DFT results

fluorinated alpha-Al2O3(0001), 10.2 F/nm², reaction Al* + F* + HCOOH(g) → Al(HCOO)* + HF(g) at a top Al atom (originally bonded to 3 F and 3 O), in a rebuilt form of the surface, 1.37 nm² cell | RPBE//r2SCAN+rVV10 (remark: not checked against measurements; the surface has many rebuilt forms, and lower ones may exist) | reaction energy of the ligand's uptake -0.71 eV
CrF3(01-12) at its fivefold site, reaction CrCl2* + F* + SiCl4(g) → CrCl3* + SiFCl3(g) at a top Cr atom (originally bonded to 5 F), 1.27 nm² cell | r2SCAN+rVV10 (remark: not checked against measurements; a state may be metastable) | reaction energy of the ligand's uptake 0.00 eV